Computed values

DFT-r2SCAN run on ZnTa2O6 (zinc tantalate) (space group #150) finished: theoretical density = 8.39 g cm⁻³, decomposition energy ΔE_d (compound minus competing phases) = 37 meV/atom, cohesive energy (E_coh) = 6.58 eV atom⁻¹
DFT-r2SCAN run on TaPt2 (space group Immm), (015) surface finished: surface formation energy = 2.52 J/m^2
DFT-r2SCAN run on ruthenium niobium oxide Ru3Nb5O16 (space group #1) finished: E_form = -2.31 eV atom⁻¹
DFT-r2SCAN run on Sc5AlN6 (space group C2/m) finished: rigidity modulus = 163 GPa, tensile modulus = 391 GPa
DFT-r2SCAN run on strontium zirconium nitride Sr3Zr4N7 (space group #11) finished: average volume per atom = 14.3 Å^3/atom
DFT-r2SCAN run on FePd6Cu (space group Fm-3m) finished: magnetic moment = 0.66 μB per atom
DFT-r2SCAN run on V-Tc-Rh compound V6TcRh (space group #139), (100) slab finished: surface formation energy = 3.05 J/m^2
r2SCAN+rVV10 run on Ag2SiAs2 (space group #122) finished: E_form = 0.00 eV atom⁻¹